According to r2SCAN+U, triclinic MnV5(PO4)6 (P1) has a Mn-site Vzz of 3.92 ×10²¹ V/m², a Mn-site field-gradient asymmetry parameter of 0.07, a Mn NQCC (absolute value) of 31.2 MHz and a maximum manganese nuclear quadrupole resonance (NQR) frequency of 9.36 MHz. According to r²SCAN, tetragonal intermetallic La2Rh4AuSn3 (P-4m2) has a La-site Vzz of 4.47 ×10²¹ V/m², a La-site field-gradient asymmetry parameter of 0.50, a La NQCC (absolute value) of 22.3 MHz and a maximum lanthanum nuclear quadrupole resonance (NQR) frequency of 4.65 MHz. At the r2SCAN+rVV10 level, monoclinic aluminum tin selenide Al4SnSe7 (Pc) shows a Sn-site Vzz of -12.9 ×10²¹ V/m² and a Sn-site field-gradient asymmetry parameter of 0.49. At the r²SCAN level, cubic gold germanide Au7Ge (Fm-3m) shows a Ge-site Vzz of 0.00 ×10²¹ V/m².